{"formula": "Rb6Pd3Br4Cl8", "sg": "Amm2", "xc": "r²SCAN+rVV10", "calculated lowest direct bandgap [eV]": 1.56}